With r2SCAN meta-GGA, we obtain for the LuHf3C4 (201) surface in Cmmm a work function φ of 4.4 eV.

Calculations on the Th2Te5 (010) surface in Cmcm with r2SCAN+D4 yield a work function φ of 4.6 eV.